Calculated properties

crystal, space group, case, theory, remark, result
AgCuAl₂(112̄0) surface, P6̄m2, 8.5 Å slab, DFT-PBEsol, -, average nearest-neighbor distance 2.496 Å; slab thickness d between the centres of the outermost atoms 7.203 Å; smallest interatomic separation 2.419 Å
Al₂NP(112̄0) surface, P3m1, 7.0 Å slab, DFT-r2SCAN, -, average nearest-neighbor distance 1.956 Å; slab thickness d between the centres of the outermost atoms 6.316 Å; smallest interatomic separation 1.799 Å
alpha-tungstia, P4/nmm, -, DFT-PBEsol, doubtful, average nearest-neighbor distance 1.822 Å
α-gallium sesquioxide(0001) surface, R3̄c, 9.1 Å slab, DFT-PBE, -, average nearest-neighbor distance 1.900 Å; slab thickness d between the centres of the outermost atoms 6.977 Å; smallest interatomic separation 1.798 Å
ZrNiAl, P-62m, "(10-10) surface, 17.7 Å film", DFT-PBEsol, -, average nearest-neighbor distance 2.538 Å; slab thickness d between the centres of the outermost atoms 16.36 Å; smallest interatomic separation 2.422 Å
V₅S₄(110) surface, I4/m, 18.8 Å slab, DFT-PBEsol, -, average nearest-neighbor distance 2.318 Å; slab thickness d between the centres of the outermost atoms 16.80 Å; smallest interatomic separation 2.285 Å
WZ aluminium arsenide(112̄0) surface, -, 16.0 Å slab, DFT-PBEsol, -, average nearest-neighbor distance 2.443 Å; slab thickness d between the centres of the outermost atoms 14.46 Å; smallest interatomic separation 2.406 Å
K₂RhF₆ (potassium hexafluororhodate(IV)), -, "film, in (101̄0) orientation,, t ≈ 10 Å, outermost K atoms replaced with Na", DFT-PBEsol, -, average nearest-neighbor distance 2.047 Å; thickness between the outermost atoms 8.194 Å; nearest-neighbor distance between a substituted site and the rest of the film 2.332 Å
ordered Mg₀.₅Zn₀.₅O(112̄0) surface, P3m1, 8.2 Å slab, DFT-PBEsol, -, average nearest-neighbor distance 1.925 Å; slab thickness d between the centres of the outermost atoms 6.580 Å; smallest interatomic separation 1.868 Å
Al (aluminium), Fm3̄m, "(111) surface, 6.9 Å slab", DFT-r2SCAN, -, average nearest-neighbor distance 2.810 Å; slab thickness d between the centres of the outermost atoms 4.576 Å; smallest interatomic separation 2.810 Å
rock-salt lutetium monobismuthide(001) surface, -, 12.3 Å slab, DFT-r2SCAN, -, average nearest-neighbor distance 3.065 Å; slab thickness d between the centres of the outermost atoms 9.673 Å; smallest interatomic separation 3.013 Å
tetrataenite (NiFe), -, "(101) surface, 12.4 Å slab", DFT-PBE, -, average nearest-neighbor distance 2.485 Å; slab thickness d between the centres of the outermost atoms 10.23 Å; smallest interatomic separation 2.475 Å
Pt2Al3, -, "(10-10) film, about 11 Å thick, with Ti for the outermost Al", DFT-PBEsol, -, average nearest-neighbor distance 2.493 Å; thickness between the outermost atoms 9.565 Å; nearest-neighbor distance between a substituted site and the rest of the film 2.469 Å
TiCoSi(001) surface, Pnma, 13.8 Å slab, DFT-PBE, -, average nearest-neighbor distance 2.375 Å; slab thickness d between the centres of the outermost atoms 12.48 Å; smallest interatomic separation 2.245 Å
LaCuOSe (lanthanum copper oxyselenide), P4/nmm, "(100) surface, 8.0 Å slab", DFT-PBEsol, -, average nearest-neighbor distance 2.322 Å; slab thickness d between the centres of the outermost atoms 6.172 Å; smallest interatomic separation 2.245 Å
beta-trisilicon tetranitride(0001) surface, P6₃/m, 7.3 Å slab, DFT-PBEsol, -, average nearest-neighbor distance 1.680 Å; slab thickness d between the centres of the outermost atoms 6.392 Å; smallest interatomic separation 1.607 Å